First-principles data

crystal; symmetry; theory; result
orthorhombic intermetallic Pd6CuZn2; Fmmm; r²SCAN; "mean Bader basin volume V_Bader of Pd 15.8 Å^3; mean Bader basin volume V_Bader of Cu 10.9 Å^3; mean Bader basin volume V_Bader of Zn 10.6 Å^3"
orthorhombic InGaP2S8; P222; r2SCAN+rVV10; "mean Bader basin volume V_Bader of In 20.3 Å^3; mean Bader basin volume V_Bader of Ga 12.4 Å^3; mean Bader basin volume V_Bader of P 10.8 Å^3; mean Bader basin volume V_Bader of S 32.8 Å^3"
CeGdZn2As2O2; P4mm; r²SCAN; "mean Bader basin volume V_Bader of Ce 18.8 Å^3; mean Bader basin volume V_Bader of Gd 16.2 Å^3; mean Bader basin volume V_Bader of Zn 14.0 Å^3; mean Bader basin volume V_Bader of As 27.9 Å^3; mean Bader basin volume V_Bader of O 12.9 Å^3"
cubic vanadium carbide (V23C6); Fm-3m; r²SCAN; "mean Bader basin volume V_Bader of V 11.4 Å^3; mean Bader basin volume V_Bader of C 11.1 Å^3"
monoclinic intermetallic Ca3Cu4Ga2; C2/m; r²SCAN; "mean Bader basin volume V_Bader of Ca 15.1 Å^3; mean Bader basin volume V_Bader of Cu 20.8 Å^3; mean Bader basin volume V_Bader of Ga 24.8 Å^3"
cubic copper telluride (CuTe2); Pa-3; r²SCAN; "mean Bader basin volume V_Bader of Cu 13.9 Å^3; mean Bader basin volume V_Bader of Te 29.6 Å^3"
monoclinic strontium magnesium silicide (SrMg3Si2); C2/m; r²SCAN; "mean Bader basin volume V_Bader of Sr 20.8 Å^3; mean Bader basin volume V_Bader of Mg 7.9 Å^3; mean Bader basin volume V_Bader of Si 46.2 Å^3"
monoclinic intermetallic In8Ga3Bi2; C2/m; r²SCAN; "mean Bader basin volume V_Bader of In 26.1 Å^3; mean Bader basin volume V_Bader of Ga 21.6 Å^3; mean Bader basin volume V_Bader of Bi 34.2 Å^3"